Calculated properties

GaIn3Sb4 in P-4m2, neutral indium vacancy defect (site 1 of 2), supercell size: 32 atoms, reference: pure elements
functional: mBEEF
remark: doubtful: it includes the strain energy of another functional's geometry
defect formation enthalpy ΔHf: 2.55 eV

MgSrH4 (010) surface in Cmc21, d_slab = 6.6 Å
functional: DFT (PBEsol)
EA: 2.57 eV

SrBe2PAs in I4mm
functional: SevenNet-l3i5 (machine-learned potential)
remark: without LO-TO splitting
highest Γ-point phonon frequency: 450 cm-1

Ag2PtRhBa8 in P2/m, neutral native rhodium interstitial, 24-atom supercell
functional: DFT (r2SCAN)
density of states N(E) averaged over approximately EF ± 0.4 eV: 0.603 states/eV per atom

LaNi4B in P6/mmm, Ga substituting for B, 1 in 6
functional: DFT (PBEsol)
density of states N(E) averaged over approximately EF ± 0.4 eV: 0.601 states/eV per atom

AlAuTi, (11-20) slab, roughly 11 angstroms thick
functional: DFT (r2SCAN)
density of states N(E) averaged over approximately EF ± 0.2 eV: 0.951 states/eV per atom

HfCoSi2 in Cmcm
functional: DFT (r2SCAN)
a: 3.744 Å
b: 15.61 Å
cell parameter along the c axis: 3.889 Å
crystallographic density Dx: 8.578 g/cc
mean nearest-neighbour distance: 2.336 Å
shortest interatomic contact: 2.124 Å

Ga2CuPd3 in P4/mmm
functional: HISS+SOC
theoretical bandgap: 0.00 eV

ZrMoN2 in Pnma, (010) surface, 7.6 Å film
functional: hybrid DFT (HSE06)
theoretical bandgap: 0.00 eV

WMg3N3 (001) surface in Cmcm, d_slab = 11.1 Å
functional: DFT (r2SCAN)
density of states N(E) averaged over approximately EF ± 0.2 eV: 0.178 states/eV per atom

Ga3PtRu2 in Cmmm
functional: DFT (PBEsol)
lowest optical phonon frequency at Γ (imaginary shown as negative): 80.40 cm-1

Pd8Pt2Rh (001) surface in C2/m, d_slab = 11.8 Å
functional: BLYP
density of states N(E) averaged over approximately EF ± 0.2 eV: 2.020 states/eV per atom